Simulation summary

We ran rev-vdW-DF2 on RaSnCl3F3 (P1) and found that its CBM effective mass is 0.56 mₑ.
We ran HSE06 on Mg2Be3STe4 (R3m) and found that its calculated minimum direct band gap is 2.119 eV.
When GaInF4 (C2/c) is calculated with PBEsol, the CBM effective mass is 0.53 mₑ.
When ScZrCoZn (P4mm) is calculated with LDA+SOC, the magnetic moment is 0.0 Bohr magnetons per atom.
When dhcp palladium (P63/mmc) (+1.6% strain applied along the [11-20] axis) is calculated with PBEsol, the lowest ω_opt(Γ) (< 0 if imaginary) is 54.64 cm-1.
We ran rVV10 on As4O2S2TeSe (Cm) and found that its atomic volume is 22 A^3/atom.
We ran PET-OMAD-S (machine-learned potential) on Pb3CdTe4 (Pmmm) ((001) in-plane biaxial strain of -2%) and found that its energy relative to the unstrained structure is 6.404 meV per atom and its average in-plane normal stress (+ tensile, − compressive) is -1.669 GPa.
We ran r²SCAN on Co2GeS4 (I-42m) and found that its magnetic moment is 0.0 Bohr magnetons per atom.
When Au3PS4 (I-42m) is calculated with r2SCAN+D4, the DOS near EF (about ±0.2 eV) is 0.035 states/eV per atom.
When Ag2ZnGeS4 (I-42m) is calculated with PET-MAD-S 1.6 (machine-learned potential), the heat of formation is -0.5 eV atom⁻¹. Experimentally, Ag2ZnGeS4 (phase not stated) has a formation enthalpy of -449.2 kJ/mol (298.15 K, from equilibrium with GeS, GeS2 and ZnS, extrapolated from about 500 K, EMF of galvanic cells).
We ran PBEsol on Sr2NbO4 (I4/mmm) (pressurized to 20 GPa) and found that its atomic volume is 13 A^3/atom.
When Ga4PAs2Sb (I-42m) is calculated with WC, the harmonic average of the effective mass of holes over crystal directions is 0.070 mₑ.
We ran HSE06 on Ba3CdN2O (P4/mmm) and found that its heat of formation is -0.9 eV atom⁻¹.
When CsCdTlCl6 (P312) is calculated with PBEsol (remark: doubtful), the harmonic average of the effective mass of holes over crystal directions is 7.315 mₑ.
We ran r²SCAN on Mg3HfZrTiN6 (C2) and found that its ε(0) is 174.
We ran TASK on MgPb2HgTe4 (Pm) and found that its harmonic average of the effective mass of holes over crystal directions is 0.301 mₑ.
We ran SevenNet-0 (machine-learned potential) on Sn2Si2CGe3 (Amm2) (remark: doubtful: it relaxed to a cell whose proportions differ from the given one's by over 8%) and found that its bulk modulus B is 53 GPa.
When Ti2CSb (R-3m) is calculated with PBEsol, the bulk modulus B is 141 GPa.
When Ni6GeSi2 (P-62m) is calculated with r²SCAN, the heat of formation is -0.4 eV atom⁻¹.
We ran HSE06 on MgHgTe2 (Pmn21) (pressurized to 4 GPa) (remark: doubtful: two programs disagree under PBEsol) and found that its relative volume change is -8.216 %.
We ran PBEsol on SrIn2H2 (P-3m1) and found that its DOS near EF (about ±0.2 eV) is 0.055 states/eV per atom, its Voigt–Reuss–Hill shear modulus is 29.24 GPa, its E_Hill is 70.57 GPa, its elastic stiffness coefficient c11 is 101.9 GPa, its elastic stiffness coefficient c12 is 36.98 GPa and its elastic stiffness coefficient c13 is 17.44 GPa.
When TaW2Nb (F-43m) is calculated with PBEsol (remark: doubtful), the Fermi velocity averaged over the Fermi surface is 7.075 10⁵ m/s.
When Rb3KI4 (Cmmm) is calculated with PBEsol, the transverse wave speed cT in a polycrystalline solid is 1.243 km s⁻¹ and the Debye temperature from elastic constants is 114.3 K.
We ran rev-vdW-DF2 on Hf3WCN3 (Amm2) and found that its calculated band-gap energy is 0.0 eV.
When Cu2CdSiSe4 (Pmn21) (strained +2.25% in shear between [100] and [001]) is calculated with PBEsol (remark: without LO-TO splitting), the ω_max(Γ) is 406 cm-1.
When RuSn2 (I4/mcm) is calculated with MS2, the calculated band-gap energy is 0.0 eV.
When Ga4InN5 (Immm) is calculated with r2SCAN+D3(BJ), the atomic volume is 10 A^3/atom.
We ran r²SCAN on LiTaTe2 (P63/mmc) and found that its atomic volume is 23 A^3/atom.
We ran Stillinger-Weber (force field) on Zn8SeTe7 (P3m1) ((10-10) in-plane biaxial strain of -3%) and found that its lowest ω_opt(Γ) (< 0 if imaginary) is 23.30 cm-1.
We ran PET-OMAD-S (machine-learned potential) on Cu2CdGeS2Se2 (C2) and found that its lowest ω_opt(Γ) (< 0 if imaginary) is 51.06 cm-1.
When SrLi2S2 (P-3m1) is calculated with LDA, the atomic volume is 19 A^3/atom.
We ran PET-MAD-S 1.6 (machine-learned potential) on AgAuAl2O4 (P-6m2) (pressurized to 10 GPa) and found that its average lattice thermal conductivity at 300 K is 56.27 W/m-K, its κL (⊥ c, 300 K) is 67.65 W/m-K, its phonon thermal conductivity along the c-axis at 300 K is 33.49 W/m-K and its mean κ_lat of the monoisotopic crystal at T = 300 K is 56.76 W/m-K.